Computed values

silicon (Si) in Fd-3m, (111) cleavage with P replacing Si atoms at the fracture plane, 7.8 P per nm² or 1 per primitive cell of the plane, neutral cell, cut between atomic planes 2.36 Å apart / DFT (r2SCAN) (remark: not checked against measurements) / change in the rigid work of separation per P atom (from the pure crystal's): -1.40 eV / peak traction (in rigid separation): 17.7 GPa / relative change in the peak traction (from the pure crystal's): -20.6 %